DFT results

| Crystal | System | Theory | Remark | Kinetic energy of NH₃ along the surface normal at t = 10.3 fs [eV] | Kinetic energy of NH₃ along the surface normal at t = 23.8 fs [eV] | Kinetic energy of NH₃ along the surface normal at t = 40.3 fs [eV] | Kinetic energy of NH₃ along the surface normal at t = 59.8 fs [eV] | Kinetic energy of NH₃ along the surface normal at t = 82.3 fs [eV] | Kinetic energy of NH₃ along the surface normal at t = 107.8 fs [eV] |
|---|---|---|---|---|---|---|---|---|---|
| GaN(0001), with NH2 on three in four of the top Ga atoms and NH3 on the rest | recoil ejection of NH3 from the surface, kick along the outward normal to the group NH3 as a whole, which has 1 N-Ga bond to the surface and whose N lies 0.55 Å below the highest atom, 1.05 nm² cell at 0 K, one trajectory after a recoil of 2.521 eV | r2SCAN molecular dynamics | may be off, as the trajectory didn't conserve energy well | 1.81 | 1.01 | 0.63 | 0.47 | 0.37 | 0.31 |